| compound | symmetry | system | theory | result |
|---|---|---|---|---|
| YCu2O4 | I41/a | neutral missing O atom (v(O)), in the oxygen-rich limit | DFT (r2SCAN) | unrelaxed formation energy 3.16 eV; change of net moment 0.0 μB |
| yttrium pyrogermanate (Y2Ge2O7) | P43212 | neutral missing O atom (v(O)), Wyckoff position 4a at (0.2, 0.2, 0), O-rich limit | DFT (r2SCAN) | unrelaxed formation energy 4.52 eV; change of net moment 0.0 μB |
| SrZnPF | P4/nmm | neutral missing Zn atom (v(Zn)), in the zinc-rich limit | DFT (r2SCAN) | unrelaxed formation energy 2.40 eV; change of net moment 0.0 μB |
| Sr13Al6Si8O | C2/m | neutral missing O atom (v(O)), in the oxygen-rich limit | DFT (r2SCAN) | unrelaxed formation energy 6.61 eV |
| RhPdZnAl | P4mm | neutral missing Zn atom (v(Zn)), in the zinc-rich limit | DFT (r2SCAN) | unrelaxed formation energy 1.51 eV; change of net moment 0.0 μB |
| Bi8Se3 | R-3m | neutral Bi vacancy, site 6c at 0 0 0.36, Bi-rich | r²SCAN+rVV10 | unrelaxed formation energy 1.06 eV; change of net moment 0.0 μB |